{"compound": "barium iodate (Ba(IO₃)₂)", "space_group": "Fdd2, #43", "method": "DFT-PBE", "magnetization M [Bohr magnetons per atom]": 0.0}
{"compound": "dicalcium ruthenate (Ca₂RuO₄)", "space_group": "Pbca, #61", "method": "DFT (r2SCAN)", "magnetization M [Bohr magnetons per atom]": 0.0}